Computed values

| formula | symmetry | system | theory | remark | result |
|---|---|---|---|---|---|
| ordered CaGa₀.₅Al₀.₅ | No. 63 | point defect Pb_Ga, 1 in 8 | HSE06 | - | D(E) averaged from about 0.4 eV below to about 0.4 eV above E_F 0.468 states/eV per atom |
| InGa3 | P4mm | Sn substituting for In, 1 in 8 | OFR2 | doubtful | D(E) averaged from about 0.4 eV below to about 0.4 eV above E_F 0.370 states/eV per atom |
| Ta₂NbGa₂ | No. 127 | point defect W_Ta, 1 in 12 | PBEsol | - | D(E) averaged from about 0.4 eV below to about 0.4 eV above E_F 0.360 states/eV per atom |
| Sr₂ZrAlO₆ | No. 225 | point defect W_Zr, 1 in 4 | HSE06 | - | D(E) averaged from about 0.4 eV below to about 0.4 eV above E_F 0.217 states/eV per atom |
| MgLa9Sn2 | P4/mmm | - | r2SCAN+SOC | doubtful: the average over energy may be far from the value at the Fermi level itself, and can even change the other way | D(E) averaged from about 0.4 eV below to about 0.4 eV above E_F 1.227 states/eV per atom |
| RhPt₅Zn₆ | No. 10 | neutral point defect Vac_Zn (next to 7 Pt, 1 Rh and 4 Zn), 24-atom cell | r2SCAN | - | D(E) averaged from about 0.4 eV below to about 0.4 eV above E_F 0.312 states/eV per atom |
| Mg₇Ga₄ | No. 187 | point defect Sn_Ga (11-fold site), 1 in 12 | PBEsol | - | D(E) averaged from about 0.4 eV below to about 0.4 eV above E_F 0.324 states/eV per atom |
| Zr₄GaSnN₂ | No. 187 | neutral point defect Vac_Sn, 32-atom cell | r2SCAN | - | D(E) averaged from about 0.4 eV below to about 0.4 eV above E_F 0.434 states/eV per atom |
| Hf₂RhNiCu₂Al₂ | No. 115 | neutral point defect Hf_Rh, 32-atom cell | LDA | - | D(E) averaged from about 0.4 eV below to about 0.4 eV above E_F 0.586 states/eV per atom |
| Zr₃Ti₂NbN₆ | No. 156 | - | PBEsol | - | D(E) averaged from about 0.4 eV below to about 0.4 eV above E_F 0.382 states/eV per atom |
| RhMn₃Te₈ | - | neutral point defect Rh_Mn in a sheet, 36-atom cell | r2SCAN | - | D(E) averaged from about 0.4 eV below to about 0.4 eV above E_F 0.306 states/eV per atom; spin polarization P close to the Fermi level 35.56 %; total spin magnetic moment of the cell 22.96 μB; largest on-site spin moment 3.181 μB |
| rock-salt GaTe | Fm-3m | Bi substituting for Ga, 1 in 27 | LDA | doubtful | D(E) averaged from about 0.4 eV below to about 0.4 eV above E_F 0.454 states/eV per atom |
| TiV₂Mn | No. 71 | - | r2SCAN | - | D(E) averaged from about 0.4 eV below to about 0.4 eV above E_F 0.976 states/eV per atom |
| ordered Hf₀.₅Ti₀.₅Al₂ | No. 216 | neutral point defect Ti_Hf, 48-atom cell | OFR2 | - | D(E) averaged from about 0.4 eV below to about 0.4 eV above E_F 0.420 states/eV per atom |
| MgZrSb₂ | No. 164 | point defect Ag_Mg, 1 in 9 | vdW-DF-cx | - | D(E) averaged from about 0.4 eV below to about 0.4 eV above E_F 0.358 states/eV per atom |
| ScPd₅S | No. 123 | neutral point defect Vac_Pd (11-fold site), 28-atom cell | r2SCAN | - | D(E) averaged from about 0.4 eV below to about 0.4 eV above E_F 0.405 states/eV per atom |
| Ba3Cr2O8 | R-3m | W substituting for Cr, 1 in 4 | vdW-DF2 | - | D(E) averaged from about 0.4 eV below to about 0.4 eV above E_F 0.300 states/eV per atom; spin polarization P close to the Fermi level 99.74 %; total spin magnetic moment of the cell 4 μB; largest on-site spin moment 1.204 μB |
| W₂B | No. 140 | point defect As_W, 1 in 16 | r2SCAN | - | D(E) averaged from about 0.4 eV below to about 0.4 eV above E_F 0.469 states/eV per atom |
| ZrTa5Mo6 | C2/m | - | BEEF-vdW | - | D(E) averaged from about 0.4 eV below to about 0.4 eV above E_F 0.945 states/eV per atom |
| Nb₂Ta₂VAl | No. 12 | - | mBEEF | - | D(E) averaged from about 0.4 eV below to about 0.4 eV above E_F 0.904 states/eV per atom; ΔH_mix relative to Nb₂V₃Al (R3̄m) and Nb₂Ta₃Al (R3̄m) -6.388 meV/atom |
| Ta7VC8 | P-1 | B substituting for C (site 4 of 4), 1 in 16 | r2SCAN+SOC | - | D(E) averaged from about 0.4 eV below to about 0.4 eV above E_F 0.335 states/eV per atom |
| MnPdP | No. 157 | neutral point defect Vac_P (3-fold site), 27-atom cell | SCAN | - | D(E) averaged from about 0.4 eV below to about 0.4 eV above E_F 0.560 states/eV per atom; spin polarization P close to the Fermi level -22.52 %; total spin magnetic moment of the cell 28.61 μB; largest on-site spin moment 3.726 μB |
| Ba₂NiO₄ | No. 69 | - | r2SCAN | doubtful: a missing or small moment may come from starting with too little spin, or none | D(E) averaged from about 0.4 eV below to about 0.4 eV above E_F 0.873 states/eV per atom |
| kingstonite (Rh₃S₄) | No. 12 | neutral point defect Vac_S (site 1 of 4), 42-atom cell | HSE06 | - | D(E) averaged from about 0.4 eV below to about 0.4 eV above E_F 0.195 states/eV per atom |
| MoCo₆Al | No. 187 | point defect Ni_Co (site 2 of 2), 1 in 18 | r2SCAN | doubtful | D(E) averaged from about 0.4 eV below to about 0.4 eV above E_F 0.854 states/eV per atom; spin polarization P close to the Fermi level -40.64 %; total spin magnetic moment of the cell 17.24 μB; largest on-site spin moment 1.375 μB |
| Ti₇Al₆ | No. 166 | - | BEEF-vdW | - | D(E) averaged from about 0.4 eV below to about 0.4 eV above E_F 0.872 states/eV per atom |
| YNbSn | P4/nmm | - | LDA | - | D(E) averaged from about 0.4 eV below to about 0.4 eV above E_F 0.843 states/eV per atom |
| Ti2Pt2NiCuAl2 | P-4m2 | - | optB88-vdW | - | D(E) averaged from about 0.4 eV below to about 0.4 eV above E_F 0.618 states/eV per atom |
| Fe5B2Si | Fmmm | Pd substituting for Fe (4-fold site), 1 in 20 | HSE06 | - | D(E) averaged from about 0.4 eV below to about 0.4 eV above E_F 0.279 states/eV per atom; spin polarization P close to the Fermi level -26.12 %; total spin magnetic moment of the cell 50.28 μB; largest on-site spin moment 2.959 μB |
| GdMn₂Si₂ | No. 139 | - | PBEsol | - | D(E) averaged from about 0.4 eV below to about 0.4 eV above E_F 0.651 states/eV per atom; spin polarization P close to the Fermi level -7.84 %; largest on-site spin moment 6.766 μB |
| TiZn | No. 123 | point defect Mn_Ti, 1 in 16 | r2SCAN | - | D(E) averaged from about 0.4 eV below to about 0.4 eV above E_F 0.559 states/eV per atom; spin polarization P close to the Fermi level 1.23 %; total spin magnetic moment of the cell 4.238 μB; largest on-site spin moment 3.814 μB |
| Sc₅PtPd₂ | No. 69 | - | r2SCAN | - | D(E) averaged from about 0.4 eV below to about 0.4 eV above E_F 1.031 states/eV per atom |